With DFT (PBEsol), we obtain for the band of the Si-O stretch of OH bonded to Si (mixed with the motion of the slab's own bonds; 2 modes per cell) at the reacting site before the step O-HfBr3* + NH3 → O-HfBr2(NH2)* + HBr (earlier: HfBr4 binds at O-H and loses Br as HBr) on α-cristobalite SiO2(101) with 4.9 single silanols per nm² (1.6 nm² cell) (remark: not checked against measurements; rough, from few k-points) an infrared intensity (per cell, summed over both in-plane directions) of 180 km/mol.